compound	symmetry	case	method	remark	result	measured
Ni2AgSn	Ama2	-	SevenNet-l3i5 (machine-learned potential)	without LO-TO splitting	highest-frequency Γ mode without LO–TO splitting 210 cm^-1	-
orthorhombic Sc2Al3P3S3	Pmm2, orthorhombic	-	r²SCAN	-	volume per atom 23.7 A^3/atom	-
hexagonal ZrMn6GaPb5	P-6m2, hexagonal	-	r²SCAN	not the ground state	magnetic moment per atom 1.74 μB per atom	-
Mg2HgBN3	I4/mmm	-	vdW-DF2	-	volume per atom 13.1 A^3/atom	-
Hf2VS6	R-3	-3% biaxial strain in the (0001) plane	rev-vdW-DF2	-	strain perpendicular to the (0001) plane 1.512 %	-
ZnGeP2	R3m	-	GGA-PBEsol	-	heat of formation -0.13 eV per atom	ZnGeP2 (I-42d): formation enthalpy = -96.7 kJ/mol
Sc5GaN6	C2/m	+2% biaxial strain in the (001) plane	GGA-PBEsol	-	strain energy per atom 12.52 meV per atom; avg. in-plane stress (+ = tension) 9.062 GPa	-
O1-NiO2	P-3m1	+3% uniaxial strain along [0001], other dimensions held	rVV10	doubtful: it relaxed to a cell whose proportions differ from the given one's by over 8%	me* 0.80 m0	-
hexagonal Zr2FeSi3	P63/mmc, hexagonal	-	MACE-MPA-0 (machine-learned potential)	-	VRH shear modulus G 85.51 GPa; E_Hill 219.0 GPa; elastic stiffness coefficient c11 279.6 GPa; elastic stiffness coefficient c12 117.6 GPa; elastic stiffness coefficient c13 94.60 GPa; elastic stiffness coefficient c33 325.0 GPa	-
A15 Nb3Sn	Pm-3n	-3% biaxial strain in the (110) plane, other dimensions held	r2SCAN-L	-	theoretical energy band gap 0.00 eV	unstrained Nb3Sn (A15, Pm-3n): band gap = 0 eV (a metal, no gap)
monoclinic AgSi2As3	Cc, monoclinic	-	r²SCAN	-	volume per atom 22.2 A^3/atom	-
rhombohedral Hg7S2Se2Te3	R3m, rhombohedral	-	PET-OMat-S+D3(BJ) (machine-learned potential)	-	heat of formation -0.11 eV per atom	-
tetragonal EuNiSn3	I4mm, tetragonal	-1.6% (001) biaxial strain	GGA-PBEsol	-	magnetic moment per atom 1.37 μB per atom	-
orthorhombic Zr3V3Ir2	Pmm2, orthorhombic	-	MS-PBEl	doubtful: it includes the strain energy of another functional's geometry	heat of formation -0.33 eV per atom	-
monoclinic ordered Ba0.5Sr0.5PbSe2	P2/m, monoclinic	-	GGA-PBEsol	-	bulk modulus 48 GPa	-
GeSn8C	R3m	at 1 GPa	r²SCAN	-	volumetric change -1.948 %	-
monoclinic C2H4N2Se2	P21/c, monoclinic	-	HSE06+D3	-	min. H–1NN distance 1.028 Å; maximum first-shell H–neighbour separation r_max 1.085 Å	-
rosiaite-type NiSb2O6	-	-	GGA-PBEsol	-	magnetic moment per atom 0.22 μB per atom	-
UH2O4	Cmce	+3% biaxial strain in the (100) plane, other dimensions held	r²SCAN	-	strain energy per atom 6.067 meV per atom; avg. in-plane stress (+ = tension) 2.656 GPa	-
3R-WS2	R3m	-	vdW-DF2	-	bulk modulus 49 GPa	WS2 (P63/mmc): bulk modulus = 61 GPa
tetragonal MoPt4	I4/m, tetragonal	-	PET-MAD-S 1.6 (machine-learned potential)	-	bulk modulus 246 GPa	-
cubic perovskite CaNbO3	-	-	PET-OMat-S (machine-learned potential)	without LO-TO splitting	highest-frequency Γ mode without LO–TO splitting 635 cm^-1	-
tetragonal ordered Hf0.25Zr0.25Ti0.5PdCuGa	I-42m, tetragonal	at 2.5 GPa	r²SCAN	-	volume per atom 14.7 A^3/atom	-
monoclinic MgMnW2O8	P2, monoclinic	parallel (FM) spin order	TASK	-	largest on-site spin moment 4.522 μ_B	-